Computed values

At the HSE06 level, the (110) facet of ScAg2Zn (P4mm) (11.7 Å slab) shows an electronic density of states near the Fermi level (within about 0.2 eV) of 0.432 states/eV per atom.

According to HISS, Ca3Cu7Zn2 (C2/m) has an electronic density of states near the Fermi level (within about 0.4 eV) of 0.364 states/eV per atom.

At the PBEsol level, a neutral vacancy on the Mg sublattice (site 5 of 5) in Mg14AgIn (P4/mmm) (32-atom supercell, referenced to the pure elements) shows an E_f of 0.83 eV.

At the N12 level, Cl substituting for O (6-fold site) in Ba3LaRu2O9 (P63/mmc) (1 in 18) shows a net magnetic moment of the simulation cell (spin only) of 5 Bohr magnetons and a largest local magnetic moment (spin contribution) of 0.842 Bohr magnetons.

According to r2SCAN, Mn at the Co position in IrCo2Ni (P4/mmm) (6.25% Mn doping) has a lattice parameter a of 3.603 Å, a cell parameter along the c axis of 3.671 Å, an average bond length at the dopant site (12 nearest neighbors) of 2.597 Å and a relative variation of the volume per atom of 0.481 %.

According to r²SCAN+rVV10, a nanosheet of BiSb2GaSe6 (Cm) (1L) has a calculated bandgap energy of 0.73 eV.

At the PET-OMAD-S+D3(BJ) (machine-learned potential) level, LiVSe2 (R3m) shows a bulk modulus B of 79 GPa.

At the r²SCAN+rVV10 level, PtNi3 (R-3m) shows an electronic density of states near the Fermi level (within about 0.4 eV) of 1.133 states/eV per atom, a spin polarization around the Fermi energy of -71.66 % and a largest local magnetic moment (spin contribution) of 0.886 Bohr magnetons.

At the r2SCAN level, Ni8ZnHg5Ge2 (Amm2) shows a ρ of 12.28 g cm⁻³, a mean nearest-neighbor separation of 2.550 Å, a lattice parameter a of 6.125 Å, a lattice constant b of 6.191 Å, a cell parameter along the c axis of 12.00 Å and an average distance between Zn and its 12 nearest neighbours of 2.735 Å.

At the HSEsol level, the (010) facet of Sr2HgAsSb (Cmc21) (16.7 Å slab) shows a VBM depth below vacuum of 2.88 eV.

According to r²SCANh, MnBiNbO5 (P1) has a calculated largest Eg near the Fermi energy of 3.515 eV, a calculated E_LUMO − E_HOMO of 3.515 eV and a largest local magnetic moment (spin contribution) of 4.376 Bohr magnetons.

According to PBEsol, a neutral vacancy on the P sublattice (site 6 of 6) in GaB2P3 (P3m1) (48-site supercell) has an electronic density of states near the Fermi level (within about 0.4 eV) of 0.122 states/eV per atom.